Computed values

With PBEsol, we obtain for the barium strontium gallium telluride BaSrGa4Te8 (C2, no. 5) (+0.75% axial strain in the [001] direction) a strain energy of 0.205 meV per atom and a σ_uniaxial (tensile > 0) of 0.324 GPa.